RPBE on rescaled r2SCAN geometries gives the complex of substitutional Si_Mo with off-centre F_Mo in molybdenum (Mo) [Im-3m, No. 229] (periodic simulation cell of 108 sites) (remark: not checked against measurements; may include binding to the vacancy beside F; only an order of magnitude, with no vibrational entropy) a log10 of the equilibrium association constant K = [XY]/([X][Y]) in dilute solution at 100 °C (pair and free-solute concentrations per host atom) of 4.8 and a log10 of the equilibrium association constant K = [XY]/([X][Y]) in dilute solution at 400 °C (pair and free-solute concentrations per host atom) of 3.0.
r2SCAN+rVV10//rev-vdW-DF2 predicts that Zr(cyclo[C(CH3)CHCCHCH])(CH3O)(MeCp)(CH3) adsorbed on Al-terminated D023-ZrAl3(110) (remark: the same calculation in rev-vdW-DF2 missed its lab check) has a formation energy relative to Zr(s), CH4(g), H2O(g) and H2(g) of 11.19 eV.
DD-PBE0 on HSE06 geometries gives a silver-on-zinc substitution next to a sulfur-on-oxygen substitution (AgZn–SO) in zinc oxide (ZnO) (charge 0, spin 1/2, about C3v symmetry, nucleus: O with 4 Zn at 1.96 to 1.98 Å, 5.41 Å from the atom with the most spin, mean of 3 alike) an isotropic hyperfine interaction with the oxygen-17 nucleus of -6.36 MHz, an electron–nuclear dipolar coupling constant T for ¹⁷O (A∥ = A_iso + 2T) of -2.52 MHz, a ¹⁷O quadrupole coupling constant of -0.57 MHz and a net unpaired spin inside the atomic Voronoi polyhedron of 0.015 electrons.
rev-vdW-DF2 predicts that interstitial B in the Ru(10-10) subsurface (1.4 B atoms/nm², lowest-energy site 2.15–4.3 Å below the surface) has a B vib. freq. (fixed host, min. of 3 modes) of 648 cm^-1, a vibrational wavenumber of B in the frozen host (intermediate mode of three) of 693 cm^-1 and a highest of three vibrational eigenfrequencies with only the B atom free to move of 705 cm^-1.
HSE gives Si on Ga's site next to interstitial N in wurtzite GaN [P63mc] (charge +1, spin 1/2, about Cs symmetry, nucleus: Ga with 4 N at 1.90 to 1.92 Å, 1.9 Å from the atom with the most spin, mean of 2 alike) (remark: the isotropic part lacks core polarization) a Fermi contact term for ⁶⁹Ga of -80.6 MHz and an axial hyperfine coupling constant b of ⁶⁹Ga (with A∥ = a + 2b) of -1.86 MHz.
r²SCAN predicts that an interstitial hydrogen atom (H_i) in pentatitanium trisilicide (Ti5Si3) [P63/mcm, No. 193] (H at its preferred site, with 6 Ti in its coordination shell) has a Bader charge on H of -0.68 e and a volume of the H atom's Bader basin of 7.2 Å3.
r2SCAN+rVV10 gives the band of the antisymmetric Si-C stretch of CH3 bonded to Si (mixed with the rock of CH3 bonded to Si; the lower in wavenumber of 2 such; one mode per cell) at the reacting site after the step N-H* + SiMe2(NMe2)2 → N-SiMe2(NMe2)* + HNMe2 on (0001)-oriented β-Si3N4 with 6.0 NH2 and 6.0 NH surface species per nm² (cell area 1.5 nm²) (remark: the product may have lower forms) an average interatomic distance in the bonds that stretch of 1.872 Å, a longitudinal interatomic force constant (Cartesian IFC) of the bond of 14.3 eV/Å² and a contrib. of named motion to band of 48 %.
PBEsol on HSE06 geometries predicts that a hafnium-on-aluminum substitution next to a titanium-on-aluminum substitution (HfAl–TiAl) in aluminum nitride (AlN) (charge 0, spin 1, about C1 symmetry, nucleus: N with 2 Al at 1.82 to 1.85 Å, 1 Hf at 2.02 Å and 1 Ti at 2.02 Å, 2.02 Å from the atom with the most spin) (remark: the sign means little, as η is near 1) has a ¹⁴N quadrupole coupling constant e²qQ/h of 0.53 MHz.
LAK on r2SCAN geometries gives an O atom (bonded to 3 Ga at 1.88 to 2.00 Å) in amorphous Ga-Zn oxide (Ga:Zn = 5:1) (defect-free, quenched sample 8) (remark: such values missed their lab check; a learned potential made the glass) a ¹⁷O quadrupole coupling C_Q (eQV_zz/h) of 4.65 MHz.
r²SCAN predicts that a Ga atom (bonded to 4 O; 2.99 Å from the defect) at interstitial H (charge -1; as H on metal; nearest metals Zn at 1.6 Å, Zn at 1.9 Å, Ga at 2.5 Å, Zn at 2.6 Å and Ga at 3.0 Å) in amorphous oxide with a metal composition of In:Ga:Zn = 1:1:2 (remark: such values missed their lab check; a learned potential made the glass; usually not the lowest form at this charge) has a C_Q (e²qQ/h) of ⁷¹Ga of -11.1 MHz and an electric field gradient asymmetry parameter of 0.67.
DFT-LDA predicts that Sc-doped polar orthorhombic ZrO2 (Pca2₁) with Sc on 12.5% of cation sites and charge-compensating vacancies on 3.12% of O sites ((001)-oriented film, ε = +2% (biaxial), one Zr28Sc4O62 special quasirandom structure, monodomain, x1 along the long cell axis, x3 along P referenced to fluorite) (remark: not checked against measurements) has an elastic stiffness coefficient c11 (Voigt notation) of 290 GPa, an elastic stiffness coefficient c22 (Voigt notation) of 364 GPa, an elastic stiffness coefficient c33 (Voigt notation) of 368 GPa, an elastic stiffness coefficient c23 (Voigt notation) of 120 GPa, an elastic stiffness coefficient c13 (Voigt notation) of 105 GPa and an elastic stiffness coefficient c12 (Voigt notation) of 97 GPa.
TASK gives the Ga vacancy plus 3 H near the interface of Al2SiO5 on GaN(0001) (Al2SiO5/GaN interface 1, gallium-polar (0001) orientation of the GaN, 3.5 Å into the GaN) (remark: one site in one model; one charge is only metastable; the same calculation in HSE06 missed its lab check) an Et − Ev (+1/0), GaN of -0.04 eV.
RPBE gives a 4-atom Mg cluster on TiN(111), with a full layer of F in the places of the next N (lowest form found, unreacted with the surface) (remark: the same calculation in r2SCAN+rVV10 missed its lab check; a cluster changed between flat and heaped in this method; an idealized termination) an Eb = [n E_adatom/slab − E_cluster/slab − (n − 1) E_slab]/n of 0.32 eV, a detachment energy of one atom to an isolated adatom of 0.37 eV, a formation energy per atom with respect to bulk metal of 0.99 eV, a per-atom atomisation energy of the adsorbed cluster into gas-phase atoms, leaving the clean slab of 0.34 eV and an energy to split into supported clusters of 2 and 2 atoms of 0.50 eV.
r²SCAN gives the perfect screw dislocation in AlAs [F-43m] (Burgers vector 1/2⟨110⟩, line along ⟨110⟩, lowest core structure found, dipole array with cores 19 Å apart) (remark: not checked against measurements; a split core, whose energy depends on the cell; the lowest core is split in two, so its energy depends on the cell) an average core energy of the two nonequivalent dislocation cores, with core cutoff radius equal to the Burgers vector magnitude b of 0.426 eV/Å and a dislocation line energy (core + elastic), average of two unlike cores of 0.788 eV/Å.
HSE gives C on Ge's site next to S on Ge's site in diamond-cubic Ge [Fd-3m] (at the measured lattice, charge +1, spin 1/2, about C3v symmetry, nucleus: Ge with 1 C at 2.00 Å and 3 Ge at 2.46 to 2.50 Å, 2.0 Å from the atom with the most spin, mean of 3 alike) (remark: the isotropic part lacks core polarization) a smallest-magnitude principal value of the ⁷³Ge hyperfine tensor of 11.4 MHz, a ⁷³Ge A-tensor principal component (second largest in magnitude) of 12.9 MHz and a germanium-73 hyperfine interaction along the principal axis of strongest coupling of 13.2 MHz.
HSE06+D3(BJ)//r2SCAN+rVV10 gives a single Ta adatom on α-cristobalite SiO2(101) with 2.4 OSiMe3 and 2.4 OH per nm² (unreacted with the surface) (remark: the same calculation in r2SCAN+rVV10 missed its lab check; an atom lies within the surface; rests on an intact structure that is metastable against reacting with the surface) an atomic binding energy to the surface, referenced to the atom in vacuum (positive if bound) of 0.86 eV.
r2SCAN on HSE06 geometries predicts that a nickel-on-silicon substitution (NiSi) in sinoite (disilicon dinitride oxide) (charge 0, spin 2, about C1 symmetry, nucleus: N with 2 Si at 1.70 Å and 1 Ni at 1.84 Å, 1.84 Å from the atom with the most spin) (remark: in a test radical the isotropic part was over 25% off the all-electron value) has a ¹⁴N Fermi contact hyperfine constant of 12.3 MHz and a dipolar hyperfine coupling T of ¹⁴N (A∥ = A_iso + 2T) of -2.22 MHz.
r2SCAN+rVV10 predicts that one F atom on free-standing pristine graphene (at the transition state for passing through) (remark: bonds of the sheet break open) has a max. harmonic vib. freq. of the guest (frozen host) of 982 cm^-1, a wavenumber of the guest's 2nd highest vibration in the harmonic approximation (sheet immobilised) of 272 cm^-1 and a harmonic vibrational frequency of the guest, 3rd highest, sheet atoms fixed, negative = imaginary of -307 cm^-1.
HSE predicts that two C atoms substituting for neighbouring S atoms in the same atomic plane of free-standing monolayer 2H-WS2 (remark: such values missed their lab check) has a (-1/-2) thermodynamic transition level above the valence band edge of 2.52 eV, a (-1/-2) thermodynamic transition level below the conduction band edge of -0.16 eV and a (-1/-2) transition level referenced to vacuum of -3.59 eV.
HSE predicts that a palladium-on-zirconium substitution (PdZr) in ordered Hf0.5Zr0.5O2 [P-1, No. 2] (alloy with an ordered atomic arrangement) (remark: less sure for a partly filled d or f shell; a charge may not be stable; the host's gap may be too narrow) has a (0/-1) thermodynamic transition level above the valence band edge of 2.29 eV, a (0/-1) thermodynamic transition level below the conduction band edge of 3.16 eV, a (-1/-2) thermodynamic transition level above the valence band edge of 2.42 eV and a (-1/-2) thermodynamic transition level below the conduction band edge of 3.03 eV.
RPBE gives Mg substituting for Cu at the coincidence interface of Al-terminated θ-CuAl2(001) with TiN(001) (areal solute density 1/0.72 nm⁻², commensurate 1:4 surface cells, θ = 0°, ε(TiN) = 0.3%, 0.3%) (remark: not checked against measurements; an idealized interface, with no sites tried inside the TiN) a solute binding energy at the most stable site relative to a substitutional site in bulk CuAl2, negative if bound of 0.12 eV.
r²SCAN gives Hf-for-W substitution in amorphous W36Si14N50 (average over sites) (remark: not checked against measurements; a learned potential made the glass; sites were chosen for an easy hop of the host's atom) a migration energy for exchange with a neighbouring W vacancy of 1.36 eV.
DD-r2SCAN predicts that a zirconium-on-indium substitution next to an interstitial fluorine atom (Zr_In–F_i) in bixbyite indium(III) oxide (ground-state configuration in each charge state) (remark: not checked against measurements) has a minimum principal component of the elastic dipole tensor for q = 0 (positive = expansive) of 3.2 eV, a middle principal value of the elastic dipole tensor Pij at q = 0 (positive = expands the crystal) of 7.4 eV and an elastic dipole tensor, max. principal value (q = 0, > 0 for expansion) of 7.9 eV.
r2SCAN molecular dynamics predicts that the recoil ejection of CuN from the surface of clean Cu(111) + 4.6 N/nm² (CuN incl. shared ligands, outward surface-normal recoil of 8.228 eV (one trajectory), 8 Cu-Cu, 1 Cu-N, 3 N-Cu surface bonds, Cu 0.27 Å below the top atom, 0.66 nm² cell, 0 K, fragment: kicked atoms plus attached ligands, detached ones removed) has a Δz of the departing fragment at 12.98 fs of 0.57 Å, a Δz of the departing fragment at 25.29 fs of 1.06 Å, a Δz of the departing fragment at 40.85 fs of 1.56 Å, a Δz of the departing fragment at 61.94 fs of 2.05 Å, a Δz of the departing fragment at 87.2 fs of 2.55 Å and a Δz of the departing fragment at 118.08 fs of 3.03 Å.